Simulation summary

* Li2VMoO4 (space group C2/m): GGA-PBEsol closest atom–atom distance 2.016 Å